Calculated properties

crystal	system	theory	remark	net Rh deposition per ALD cycle at 100 °C [atoms/nm²]
thermal ALD of Rh on the Rh(111) surface from alternating pulses of [RhCl(CO)2]2 and Zn(C2H5)2	doses: 10 Pa for 2 s then 100 Pa for 10 s, with 5 s purges	a mean-field microkinetic model on RPBE//rev-vdW-DF2 (worse than guessing on published processes)	this model missed its lab check; the model has no sink for the precursor's carbon, so any that stays limits growth; saturation is unsure, as dense layers rebuild the surface; no growth of Rh, with solid C favoured; that may be false, as this functional puts deposition too far uphill	0.11